* Ca2Pt2Sn (100) surface (#71), 6.7 Å slab: DFT-r2SCAN surface energy γ 1.00 J/m2
* Y2VIr3 (#166), neutral Ir antisite on the vanadium site, pure-element reservoirs, 24-atom supercell: r²SCAN+SOC formation energy E_f 0.48 eV
* InBiS2 (010) surface (#11), 11.1 Å slab: DFT-r2SCAN mean distance to the closest neighbouring atom 2.574 Å, slab thickness between the outermost nuclei 9.964 Å, minimum interatomic distance 2.438 Å
* NbSi (#198), neutral H interstitial, 32-atom cell, Si-rich growth conditions: DFT (LDA) (remark: doubtful: it includes the strain energy of another functional's geometry) formation energy E_f -0.71 eV